Crystal  Space group  System  Method  Single-atom (Einstein) wavenumber (stiffest axis, with all other atoms held) [cm-1]  Single-atom (Einstein) wavenumber (middle axis, with all other atoms held) [cm-1]  Single-atom (Einstein) wavenumber (softest axis, with all other atoms held) [cm-1]
monoclinic hafnia  P21/c, no. 14  O self-interstitial, charge -2, C1 symmetry, atom: the defect's O, with 3 Hf and 4 O as neighbours  r²SCAN  615  547  347
alpha-aluminum oxide  -  C dopant on an O site, charge +2, C1 symmetry, atom: the defect's C, with 2 O and 3 Al as neighbours  r²SCAN  821  691  573